With r2SCAN+rVV10, we obtain for PrIn2Cl5 (Pnma) a zz component of the In electric-field-gradient tensor in its principal axis system of -2.13 ×10²¹ V/m², an EFG asymmetry parameter η at the In site of 0.88, a size of the In NMR quadrupolar coupling CQ of 39.8 MHz and a highest-frequency In NQR line of 6.20 MHz.

Calculations on TiRu3O8 (Immm) with r²SCAN yield a zz component of the Ti electric-field-gradient tensor in its principal axis system of 3.32 ×10²¹ V/m², an EFG asymmetry parameter η at the Ti site of 0.41, a size of the Ti NMR quadrupolar coupling CQ of 19.8 MHz and a highest-frequency Ti NQR line of 4.18 MHz.